{"compound": "gas-phase reaction Ni(CH2CHCH2)Cp → Ni(CH2CHCH2) + Cp", "method": "rev-vdW-DF2//PBE0-D3(BJ)", "remark": "not checked against measurements", "reaction enthalpy at 298 K [kJ/mol]": 401.1}
{"compound": "H-terminated Si(001)-(2×1) except at the reaction site", "system": "reaction SbH3(g) → SbH2* + H* (dissociative adsorption) at the two atoms of one dimer (bare Ge and bare Ge), 2.36 nm² cell", "method": "r2SCAN+rVV10", "remark": "not checked against measurements", "adsorption energy before reaction (negative if bound) [eV]": -0.77, "reaction energy (from the separated reactants to the product) [eV]": -2.24}
{"compound": "Cr–Ag pair (neutral atoms, isolated)", "system": "lowest electronic state found, head-on collision, by centre-of-mass energy", "method": "scalar-relativistic MP2", "remark": "not checked against measurements", "distance of closest approach (at 10 eV) [Å]": 1.597, "distance of closest approach (at 30 eV) [Å]": 1.336, "distance of closest approach (at 100 eV) [Å]": 1.052, "distance of closest approach (at 300 eV) [Å]": 0.818, "distance of closest approach (at 1000 eV) [Å]": 0.603, "distance of closest approach (at 3000 eV) [Å]": 0.4215}
{"compound": "Si (silicon)", "system": "interstitial molybdenum (Mo_i), charge +1, spin 1/2, about C3v symmetry, nucleus: Si with 4 Si at 2.34 to 2.46 Å and 1 Mo at 2.44 Å, 2.44 Å from the atom with the most spin, mean of 3 alike", "method": "DD-PBE0 on HSE06 geometries", "remark": "sensitive to the k-mesh; the isotropic part lacks core polarization", "isotropic ²⁹Si hyperfine coupling a [MHz]": 5.01, "axial ²⁹Si hyperfine coupling b (A∥ = a + 2b) [MHz]": -1.89}
{"compound": "gas-phase reaction SiH3(CH2Ph) → SiH2 + toluene", "method": "r2SCAN-D4//PBE0-D3(BJ)", "remark": "the same calculation in ωB97M-V missed its lab check", "activation enthalpy at 298 K (one step) [kJ/mol]": 264.8}
{"compound": "hexagonal Ru (ruthenium)", "space_group": "P63/mmc, hexagonal", "system": "freestanding 0.23-nm-thick (10-10)-oriented thin film, 2 atomic layers, both faces Ru-terminated and cut 0.78 Å above the next layer", "method": "RPBE on rescaled r2SCAN geometries", "remark": "this method missed its lab check on elements' work functions; the relaxation wasn't fully converged", "work function [eV]": 4.95}
{"compound": "β-silicon nitride", "space_group": "P63/m, hexagonal", "system": "aluminum incorporated on the silicon sublattice (Al_Si), with the pure elements as reservoirs", "method": "rev-vdW-DF2 with HSE06 band edges", "remark": "not checked against measurements", "formation energy with Fermi level in mid gap [eV]": -0.58, "most stable charge with Fermi level in mid gap [e]": -1}
{"compound": "monoclinic zirconia", "space_group": "P21/c, monoclinic", "system": "nitrogen-hydrogen pair (N_O–H_i), charge +1, spin 1/2, on the O site with 3 Zr at a mean 2.09 Å, about C1 symmetry, nucleus: O with 3 Zr at 2.05 to 2.20 Å, 2.64 Å from the atom with the most spin", "method": "r2SCAN on HSE06 geometries", "remark": "this charge is never the stable one", "net spin on the atom (in its Voronoi cell) [electrons]": 0.070}